Computed values

| compound | functional | work of separation [J/m²] | shortest distance across [Å] | interface dipole [eV] |
|---|---|---|---|---|
| film of AgAlSe2(101) [I-42d] on PbZrO3(001) [Pbam] | r2SCAN+rVV10 | 1.37 | 1.76 | 2.03 |
| film of BaTiF6(11-20) [R-3m] on CuAlS2(101) [I-42d] | r2SCAN+rVV10 | 0.382 | 1.78 | -1.24 |